DFT results

At the r²SCAN with spin–orbit coupling level, Ni5Pt2Sb [No. 69] shows a Pt orbital moment for magnetization along the c axis of 0.067 μB.
According to r²SCAN with spin–orbit coupling, Ca2MgMnSe4 [No. 10] has a m_orb(Mn) for M ∥ b of 0.011 μB and a local orbital moment on Mn with [1 0 0.03] as the spin quantisation axis of 0.012 μB.
At the r²SCAN with spin–orbit coupling level, Mo5Cr4 [I4/mmm] shows a Cr orbital moment for magnetization along the c axis of -0.012 μB and a chromium orbital moment m_orb for S ∥ a of -0.012 μB.
According to r²SCAN with spin–orbit coupling, CrGeOS [Amm2] has a local orbital moment on Cr with [0 1 0.23] as the spin quantisation axis of -0.022 μB and a local orbital moment on Cr with [0 1 −0.17] as the spin quantisation axis of -0.022 μB.